Simulation summary

* TiNb6N7 (space group R-3m, rhombohedral): DFT (PBE) density of states within about 0.4 eV of the Fermi energy 0.464 states/eV per atom
* IrAl (space group R-3m, rhombohedral): DFT-LDA density of states within about 0.4 eV of the Fermi energy 0.506 states/eV per atom
* CsW2O6 (space group Fd-3m): LAK density of states within about 0.4 eV of the Fermi energy 0.497 states/eV per atom
* Cr5B2Si (space group I4/mcm, tetragonal): DFT (PBEsol) density of states within about 0.4 eV of the Fermi energy 0.981 states/eV per atom
* KNb4O5F (space group P4/mmm, tetragonal), +1.8% shear strain between [100] and [001]: DFT (r2SCAN) density of states within about 0.4 eV of the Fermi energy 0.202 states/eV per atom, strain energy E_s 0.778 meV atom⁻¹, τ_shear 1.053 GPa
* La3Ti2AlO9 (space group P-3m1, trigonal), +1.5% shear strain between [0001] and [11-20]: DFT (PBEsol) density of states within about 0.4 eV of the Fermi energy 0.324 states/eV per atom, degree of spin polarisation around E_F 12.85 %, maximum site-projected spin moment 0.375 Bohr magnetons
* Ti3C2Sn MAX phase (space group P63/mmc, hexagonal): DFT (PBEsol) density of states within about 0.4 eV of the Fermi energy 0.328 states/eV per atom
* BaPb3 (space group Pm-3m, cubic): SCAN density of states within about 0.4 eV of the Fermi energy 0.437 states/eV per atom
* ThCoGa4 (space group Cmcm, orthorhombic), -3% uniaxial strain along [001]: DFT (PBEsol) (remark: doubtful: the k-mesh, or the interpolation on it, may be too coarse) density of states within about 0.4 eV of the Fermi energy 0.417 states/eV per atom
* hafnium monosilicide (space group Cmmm, orthorhombic), started as Cmmm: MS2 density of states within about 0.4 eV of the Fermi energy 0.493 states/eV per atom
* Eu3Pt4In4 (space group I-43m, cubic), on the lattice of Eu3Ni4In4: DFT (PBEsol) density of states within about 0.4 eV of the Fermi energy 1.201 states/eV per atom, degree of spin polarisation around E_F 70.23 %, maximum site-projected spin moment 6.557 Bohr magnetons
* CuInI4 (space group R-3m, rhombohedral), -3% biaxial strain in the (0001) plane: PBE+D3(BJ) density of states within about 0.4 eV of the Fermi energy 0.722 states/eV per atom, strain energy E_s 9.676 meV atom⁻¹, average of the two in-plane principal stresses (tension taken as positive) -1.800 GPa